Formula; System; Functional; Remark; Energy difference between the substitutional Mn–vacancy pair on Cu sites and the most stable state of Mn there [eV]
Mn diffusion along the coincidence interface of Cu(111) with O-terminated α-Al2O3(0001); 13:4 coincidence cell, rotation angle 13.9°, Al2O3 strained by -4.2% and -4.2%; RPBE; "the same calculation in r2SCAN missed its lab check; an idealized interface; metastable, as the host can rebuild around the defect"; 0.00